Calculated properties

Crystal  Space group  Case  Method  Height of the lowest empty d state above the conduction band bottom from one-shot GW on top of HSE06 [eV]
CrFeF6  R-3  start: HSE06  spin-polarised G0W0 from HSE06  0.00
Fe4CoMgO8  C2/m  -  spin-polarised G0W0 from HSE06  0.00
Fe2CoSiO6  R3  start: HSE06  spin-polarised G0W0 from HSE06  0.00
MnO  I-4m2  start: HSE06  spin-polarised G0W0 from HSE06  2.98
inverse spinel Mn2NiO4  Imma  start: HSE06  spin-polarised G0W0 from HSE06  0.00
CdMn2O3  Imm2  start: HSE06  spin-polarised G0W0 from HSE06  4.53
epsilon-FeO2H  -  -  spin-polarised G0W0 from HSE06  0.00
ZnMn4O5  I-4  start: HSE06  spin-polarised G0W0 from HSE06  3.01
Li3Mn2SnAs  P4mm  start: HSE06  spin-polarised G0W0 from HSE06  0.77
cubic MnCsF3  -  -  spin-polarised G0W0 from HSE06  1.99